DFT results

| crystal | space group | system | method | remark | result | measured |
|---|---|---|---|---|---|---|
| Ba2AuO2Br | #166 | (11-20) face, 6.4 Å slab | PBEsol | - | electron affinity 1.7 eV | - |
| ω-Ti | - | (10-11) face, 15.9 Å slab | SG4 | doubtful: it includes the strain energy of another functional's geometry | surface energy 2.3 J/m2 | Ti (phase not stated): mean surface energy = 1.69 J/m² (at melting point) |
| NaLi2Sb | #225 | (110) face, 21.5 Å slab | PBEsol | - | surface energy 0.6 J/m2 | - |
| Fe2CoNi3 | #65 | - | PBEsol+DMFT | - | largest lasting moment of a d shell in the paramagnet 2.361 μB; largest instantaneous moment of a d shell 2.652 μB | - |